Crystal, Space group, Theory, Formation enthalpy [eV atom⁻¹]
Ti3AuIn2, P4/mmm, MACE-MPA-0 (machine-learned potential), -0.2
FeCo2Pb, Fm-3m, DFT (r2SCAN), 0.3